DFT results

## AsCaClEu (R3m)
r²SCAN+U results
magnon stiffness: 0.63 meV Å²

## Pnnm FeSe2 (010) covered by R-3c Ga2O3 (01-12)
r²SCAN+rVV10 with HSE06 band edges results
Ev(film) - Ev(substrate): -2.89 eV
Ec(film) - Ec(substrate): 0.19 eV

## Li2O2 (P-62m)
r2SCAN results
polaron-renormalised hole mass: 9.0 m_e

## NaW2O5(AsO4) (P212121), W on As's site, in the growth that favours it most
r²SCAN with HSE06 band edges results
remark: further charges may be stable
defect formation energy at the valence band maximum (q = +1): -1.88 eV

## Sm2Pd2Cd (P4/mbm)
r2SCAN results
heat of formation: -0.81 eV/atom

## Br10Pr6Rh (P-1)
r²SCAN+rVV10 results
net magnetic moment excluding 4f moments: 0.00 μB per formula unit

## Ca8Ir2Sr (C2/m), 193Ir Mössbauer spectrum
r2SCAN results
Ir quadrupole splitting: 0.75 mm/s
EFG Vzz (Ir): 4.77 ×10²¹ V/m²
electric field gradient asymmetry η at the iridium nucleus: 0.36

## Mn3Nb2Ni (R-3m)
r²SCAN + SOC results
Mn orbital moment for magnetization along [−0.38 −0.76 1]: 0.007 μB
Mn orbital moment for magnetization along [0.50 1 0.10]: 0.008 μB